Calculated properties

PBE predicts that TiTaNb₅N₇ [I4mm, tetragonal] (at p = 4 GPa) has a density of states within about 0.4 eV of the Fermi energy of 0.444 states/eV per atom.
WC+U gives Ca₂NiWO₆ [Fm3̄m, cubic] a magnetic moment of 0.20 μB/atom.